Simulation summary

## (1 0 0)-oriented Rh2InSn surface [I4/mmm], thickness t = 4.4 Å
rev-vdW-DF2 results
remark: doubtful: it includes the strain energy of another functional's geometry
specific surface energy: 1.26 J/m^2

## Ba5La3S8 [R-3m]
r2SCAN+D3(BJ)-ATM results
density of states N(E) averaged over approximately EF ± 0.4 eV: 0.339 states/eV per atom

## NbRuRhAl, (110) film, about 8 Å thick, with Ga for the outermost Al
DFT-HSE06 results
calculated bandgap energy: 0.00 eV

## ScHfAs [P4/nmm]
DFT-HSE06 results
calculated bandgap energy: 0.00 eV